Computed values

Compound & Space group & Case & Method & Remark & Result \\
\hline
Ge$_{2}$Sb$_{2}$Se$_{5}$ & #164 & - & rev-vdW-DF2 & - & E$_{f}$ -0.26 eV atom⁻¹ \\
Br$_{5}$KPb$_{2}$ & #140 & - & PBE & - & E$_{f}$ -1.23 eV atom⁻¹ \\
PtSi$_{3}$W$_{2}$ & #8 & - & WC & - & density of electronic states g(E) within roughly 0.2 eV on either side of the Fermi level 0.462 states/eV per atom \\
NiSiF6 & P4/mmm & - & LDA & - & density of electronic states g(E) within roughly 0.2 eV on either side of the Fermi level 0.365 states/eV per atom; spin polarisation in the vicinity of the Fermi level -72.41 %; maximum site-projected spin moment 1.006 μ_B \\
Al$_{2}$NiRu & #31 & - & r2SCAN+rVV10 & - & density of electronic states g(E) within roughly 0.2 eV on either side of the Fermi level 0.503 states/eV per atom \\
AsNb$_{2}$P & #44 & -0.75% uniaxial strain along [001] & PBEsol & - & volume 16.3 Å³/atom \\
AuInSn & #107 & - & PBE+D3(BJ) & - & volume 22.5 Å³/atom \\
AlCuO$_{6}$Ti$_{2}$ & #146 & - & PBEsol & doubtful & static dielectric constant 28.0 \\